optB86b-vdW predicts that Sc2GeTe4 in R-3m has a density of states N(E) averaged over approximately E_F ± 0.2 eV of 0.927 states/eV per atom. PBEsol gives tetragonal RbNa₂SbO₄ in I4̄2m (+1% equibiaxial strain in (001)) a static dielectric constant κ of 7. HSE06 predicts that tetragonal La₂Ru₂GeSi in P4mm (under an applied pressure of 8 GPa) has a theoretical band gap of 0.0 eV. MS-B86bl gives SnHg2ZnTe4 in P-4m2 a heat of formation of -0.2 eV per atom. SCAN+rVV10 predicts that tetragonal LiCo₂GaO₄ in I4̄2m has a maximum atom-resolved spin moment of 2.555 μB. r2SCAN+SOC predicts that rhombohedral CdHgTe₂ in R3m has a theoretical band gap of 0.0 eV. LAK gives HfTiAl2 in Cmmm a density of states N(E) averaged over approximately E_F ± 0.4 eV of 0.719 states/eV per atom. PBEsol+D3(BJ) gives BaCaZn2Ga2 in P-3m1 a cell volume per atom of 22 Å³ per atom. HISS predicts that tetragonal Mg₅PdIn in P4/mmm (remark: without LO-TO splitting) has a maximum zone-center phonon frequency (no LO-TO splitting) of 263 1/cm. PET-OMat-S (machine-learned potential) predicts that rhombohedral Hg₂Zn₅STe₆ in R3m has a heat of formation of -0.4 eV per atom. DD-r2SCANH gives trigonal LaSc₂LuO₆ in P3m1 a theoretical E_g^dir of 6.080 eV. PBEsol on HSE06 bands + spin-orbit coupling predicts that tetragonal Ge₃Si in P4̄m2 (uniaxially strained by +3% along [001]) (remark: doubtful) has an isotropically averaged electron mobility μ_e at 300 K of 20590 cm² V⁻¹ s⁻¹, an electron mobility along the stress direction at 300 K of 23200 cm² V⁻¹ s⁻¹, an average electron mobility perpendicular to the stress at 300 K of 19280 cm² V⁻¹ s⁻¹, a Tr(μ_h)/3 at T = 300 K of 7087 cm² V⁻¹ s⁻¹, a hole mobility along the stress direction at 300 K of 4745 cm² V⁻¹ s⁻¹ and a mean transverse hole mobility μ_h (⊥ loading axis, T = 300 K) of 8257 cm² V⁻¹ s⁻¹. Measurements on Si0.25Ge0.75 (alloy, Fd-3m) find an electron mobility of 370 cm²/(V s) (2.9e+16 carriers per cm³). r2SCAN predicts that hexagonal MnSi₂ in P6₂22 has a density of states N(E) averaged over approximately E_F ± 0.2 eV of 0.273 states/eV per atom, a degree of spin polarisation around E_F of 99.92 % and a maximum atom-resolved spin moment of 1.195 μB. r2SCAN gives AlBN2 in Pmc21 a G_VRH of 180.9 GPa, a Young's modulus E in the Hill approximation of 445.1 GPa, a ν (Hill average) of 0.230, a theoretical Vickers hardness (H_v, empirical model) of 27.32 GPa and a longitudinal wave speed c_L in a polycrystal of 12.33 km s⁻¹. PET-OMat-S (machine-learned potential) predicts that tetragonal ScInAl₂N₄ in P4̄m2 has a compression modulus of 156 GPa. r2SCAN gives rhombohedral SnSi₃ in R3̄m (-3% equibiaxial strain in (0001)) a minimum optical phonon frequency ω_min at the Γ point (imaginary modes negative) of 51.29 1/cm.